DFT results

When the gas-phase ion-pair formation e⁻ + Ni(MeCp)(allyl) → Ni(MeCp)⁺ + allyl⁻ + e⁻ is calculated with B2GP-PLYP-D3(BJ)//ωB97X-D3(BJ) (remark: not checked against measurements; the double hybrid and the other functionals disagree; a ground state's spin is unsure), the thermochemical threshold Eth(0 K) is 10.20 eV.
When the gas-phase dissociative ionization e⁻ + BMe2(OCH2CF3) → BMe(OCH2CF3)⁺ + CH3 + 2 e⁻ is calculated with B2GP-PLYP-D3(BJ)//ωB97X-D3(BJ) (remark: not checked against measurements), the thermochemical threshold Eth(0 K) is 10.40 eV.
When the gas-phase ion-pair formation e⁻ + GeMe3(SiH3) → GeMe3⁺ + SiH3⁻ + e⁻ is calculated with r2SCAN-D4//ωB97X-D3(BJ) (remark: not checked against measurements), the thermochemical threshold Eth(0 K) is 8.05 eV.
When electron-impact polar dissociation of Ga(NH₃) gas to Ga⁻ + NH₃⁺ is calculated with ωB97M-V//ωB97X-D3(BJ) (remark: not checked against measurements; an atom's spin-orbit lowering may be too small), the thermochemical threshold Eth(0 K) is 10.26 eV.
When the reaction Zn(NCO)(g) + e⁻ → Zn⁺(g) + NCO(g) + 2e⁻ is calculated with B2GP-PLYP-D3(BJ)//ωB97X-D3(BJ) (remark: not checked against measurements), the thermochemical threshold Eth(0 K) is 11.36 eV.
When the gas-phase EI fragmentation pathway WOS + e⁻ → WO + S⁺ + 2e⁻ is calculated with B2GP-PLYP-D3(BJ)//ωB97X-D3(BJ) (remark: not checked against measurements; a ground state's spin is unsure), the thermochemical threshold Eth(0 K) is 15.21 eV.
We ran B2GP-PLYP-D3(BJ)//ωB97X-D3(BJ) on the gas-phase dissociative ionization e⁻ + W(NtBu) → W + NtBu⁺ (rearranged) + 2 e⁻ (remark: not checked against measurements; spin-contaminated; a ground state's spin is unsure) and found that its thermochemical threshold Eth(0 K) is 11.83 eV.
When the gas-phase dissociative electron attachment e⁻ + CrO2F2 → CrO2F⁻ + F is calculated with ωB97M-V//ωB97X-D3(BJ) (remark: not checked against measurements; unsure, as CCSD(T) disagrees; the double hybrid and the other functionals disagree), the thermochemical threshold Eth(0 K) is 0.77 eV.
We ran r2SCAN-D4//ωB97X-D3(BJ) on the gas-phase dissociative electron attachment e⁻ + Ta(NtBu)(NEt2)3 → Ta(NEt2)3 + NtBu⁻ (remark: not checked against measurements) and found that its thermochemical threshold Eth(0 K) is 5.90 eV.
When the gas-phase dissociative electron attachment e⁻ + Ru(allyl)Cl(CO)2 → RuCl(CO)2 + allyl⁻ is calculated with B2GP-PLYP-D3(BJ)//ωB97X-D3(BJ) (remark: not checked against measurements), the thermochemical threshold Eth(0 K) is 2.05 eV.
We ran PBE0-D3(BJ)//ωB97X-D3(BJ) on the gas-phase dissociative electron attachment e⁻ + In(MeCp)Me2 → InMe2⁻ + MeCp (remark: not checked against measurements) and found that its thermochemical threshold Eth(0 K) is 1.27 eV.
We ran CCSD(T)//ωB97X-D3(BJ) on the gas-phase dissociative electron attachment e⁻ + RhMe3 → RhMe2⁻ + CH3 (remark: not checked against measurements) and found that its thermochemical threshold Eth(0 K) is 1.46 eV.